Formula & Space group & System & Method & Remark & Result \\
\hline
SrCoGa5 & P4/mmm & La substituting for Sr, 1 in 4 & DFT-PBEsol & - & density of states within about 0.4 eV of the Fermi level 0.393 states/eV per atom \\
La2Ir3RhSi4 & P-4m2 & - & LAK & - & density of states within about 0.4 eV of the Fermi level 0.358 states/eV per atom \\
YRhAl5 & P4/mmm & - & LDA (VWN) & doubtful & density of states within about 0.4 eV of the Fermi level 0.251 states/eV per atom \\
Mg2Sc3Ni3 & P6_3/mcm & - & DFT (LDA) & - & density of states within about 0.4 eV of the Fermi level 0.812 states/eV per atom \\
Ni3Sn4 & R-3m & neutral Ni antisite on the Sn site (Ni_Sn) (6-fold site), 28-atom cell & r2SCAN+SOC & - & density of states within about 0.4 eV of the Fermi level 0.492 states/eV per atom \\
Sc4GaTe2Se & P2/m & neutral interstitial Te (Te_i), 32-atom cell & DFT-r2SCAN & doubtful: a label or description may not fit the structure that was computed & density of states within about 0.4 eV of the Fermi level 0.454 states/eV per atom \\
BaCu6As2 & P4/mmm & - & DFT-HSE06 & - & density of states within about 0.4 eV of the Fermi level 0.175 states/eV per atom \\
Hf2Ga2Al & P4/mbm & Sc substituting for Hf, 1 in 16 & DFT-HSE06 & - & density of states within about 0.4 eV of the Fermi level 0.315 states/eV per atom \\
CeMnSi & P4/nmm & neutral Mn antisite on the Si site (Mn_Si), 24-atom cell & HSE12s & - & density of states within about 0.4 eV of the Fermi level 0.655 states/eV per atom \\
Pd2Cu2Sn & C2/m & Pt at the Pd position (Pt_Pd), 1 in 12 & HSEsol & - & density of states within about 0.4 eV of the Fermi level 0.287 states/eV per atom \\
vacancy-ordered double perovskite K2RuBr6 & - & neutral interstitial K (K_i), 36-atom cell & DFT-r2SCAN & - & density of states within about 0.4 eV of the Fermi level 0.348 states/eV per atom; spin polarisation near the Fermi level -98.06 %; net spin moment of the cell 7 μB; largest spin moment on one atom 1.362 μB \\
ZrRhPdNi & Pmmm & Fe substituting for Rh, 1 in 8 & DFT-r2SCAN & - & density of states within about 0.4 eV of the Fermi level 0.537 states/eV per atom; spin polarisation near the Fermi level -34.56 %; largest spin moment on one atom 2.870 μB \\
La2Rh3Al & R-3m & - & OFR2 & - & density of states within about 0.4 eV of the Fermi level 0.440 states/eV per atom \\
Ir2Si & Pnma & - & MS1 & - & density of states within about 0.4 eV of the Fermi level 0.464 states/eV per atom \\
Pd3Tl2Se2 & R-3m & P substituting for Se, 1 in 8 & DFT-r2SCAN & - & density of states within about 0.4 eV of the Fermi level 0.471 states/eV per atom \\
TaW2Mo4 & I4mm & neutral W-on-Ta antisite, 35-atom cell & r2SCAN+SOC & - & density of states within about 0.4 eV of the Fermi level 0.447 states/eV per atom \\
Hf3MoFe8 & Cm & neutral vacant Hf site (Va_Hf) (next to 12 Fe, 1 Hf and 3 Mo), 36-atom cell & BEEF-vdW & doubtful & density of states within about 0.4 eV of the Fermi level 1.005 states/eV per atom; spin polarisation near the Fermi level -4.48 %; net spin moment of the cell 35.11 μB; largest spin moment on one atom 1.785 μB \\
PtCu3Zn4 & Pmma & Al at the Zn position (Al_Zn) (site 2 of 2), 1 in 16 & MS-PBEl & - & density of states within about 0.4 eV of the Fermi level 0.291 states/eV per atom \\
Ag2SnSb & P2_1/m & neutral Sn antisite on the Ag site (Sn_Ag) (site 2 of 2), 32-atom cell & DFT-HSE06 & - & density of states within about 0.4 eV of the Fermi level 0.330 states/eV per atom \\
Mg2Rh5AlB2 & P4/mbm & C at the B position (C_B), 1 in 8 & DFT-HSE06 & - & density of states within about 0.4 eV of the Fermi level 0.208 states/eV per atom \\
Pt4Pd5Ge4 & P-1 & neutral vacant Pt site (Va_Pt), 26-atom cell & DFT-HSE06 & - & density of states within about 0.4 eV of the Fermi level 0.256 states/eV per atom \\
ZrMoS2Te2 & Cm & Ta substituting for Zr, 16.7% Ta & DFT (LDA) & - & density of states within about 0.4 eV of the Fermi level 0.641 states/eV per atom \\
Ta4Rh3 & P6/mmm & neutral O interstitial (O_i), 28-atom cell & DFT-PBEsol & doubtful: the average over energy may be far from the value at the Fermi level itself, and can even change the other way & density of states within about 0.4 eV of the Fermi level 0.675 states/eV per atom \\
SrHf3N4 & P6_3/mmc & neutral interstitial Sr (Sr_i), 48-atom cell & r2SCAN+SOC & - & density of states within about 0.4 eV of the Fermi level 0.214 states/eV per atom \\